crystal & space group & case & method & remark & result \\
\hline
clean monoclinic HfO$_{2}$(-111) slab & - & surface Hf atom (bonded to 6 O and H; 1.4 Å below the adsorbate-free surface's top heavy atom) beside intact adsorbed SiH2(NHtBu)2, at a coverage of 0.76/nm² & r²SCAN on r²SCAN+rVV10 geometries & at best metastable, as a reacted form is lower & ground-state Bader charge of Hf 2.60 e; QTAIM charge of Hf in the presence of the core hole, including the hole's charge 2.71 e \\
amorphous HfO2 between W(110) electrodes with 6.2 more O per nm² & - & Hf atom (bonded to 6 O at 2.03 to 2.37 Å and 1 H at 2.17 Å; bonded to the added H; 3.0 Å into the amorphous HfO2 from the electrode's outer plane) at H on O's site (1.3 Å outside the electrode's outer plane) in a stack & r²SCAN & one small model of the interface; the stack has a lower, rebuilt form & ground-state Bader charge of Hf 2.55 e; electron accumulation on the atom upon its core ionization, counted over bands within approx. 1 eV of the Fermi level 0.70 \\
rhombohedral lanthanum aluminate & R-3c & vacancy–Hf defect pair (V$_{Al}$–Hf$_{Al}$), charge -2, atom: Hf with 6 O at 1.96 to 2.03 Å, part of the defect & r²SCAN & - & ground-state Bader charge of Hf 2.49 e \\
α-cristobalite SiO$_{2}$(101) with 4.9 Q³ silanols/nm² & - & Hf atom (in Cl2Hf; bonded to 2 Cl, and to 2 O of the surface) of the adsorbed product of the step O-HfCl3* + H → O-HfCl2* + HCl (earlier: HfCl4 binds at O-H and loses Cl as HCl), at a coverage of 0.61/nm² & r²SCAN on r²SCAN+rVV10 geometries & the product may have lower forms & ground-state Bader charge of Hf 1.99 e; QTAIM charge of Hf in the presence of the core hole, including the hole's charge 2.21 e; ground-state μ$_{spin}$(Hf) 1.00 μ_B; local spin moment of Hf in the presence of the core hole 1.25 μ_B; core-hole-induced increase in the adsorbate's Bader electron count (overestimates CT) 0.34 \\
NbB2 & P6/mmm & Hf on Nb's site & r²SCAN & - & Bader charge on Hf 1.72 e; μ(Hf) 0 μ_B; defect relaxation volume 1.7 Å3; minimum Hf-B distance 2.45 Å; minimum Hf-Nb distance 3.11 Å \\
monoclinic HfO2(001) between Ti3AlC(001) electrodes & - & Hf atom (bonded to 4 O at 1.96 to 2.34 Å, 1 Al at 3.05 Å and 1 La at 3.33 Å; bonded to the added La; 2.8 Å into the monoclinic HfO2(001) from the electrode's outer plane) at La on Ti's site (0.5 Å outside the electrode's outer plane) in a stack & r²SCAN & one small model of the interface; atoms move off their sites; the stack's own moments are left out & ground-state Bader charge of Hf 1.97 e; electron accumulation on the atom upon its core ionization, counted over bands within approx. 1 eV of the Fermi level 0.87 \\
amorphous Ir$_{45}$Ta$_{55}$ with one Ta atom replaced by Hf & - & site-averaged & r²SCAN & a learned potential made the glass & Bader charge on the Hf atom 1.29 e; Bader region volume of the Hf atom 12.9 Å3; Hf magmom 0 μ_B; d$_{min}$(Hf–X), X = any neighbouring atom 2.64 Å \\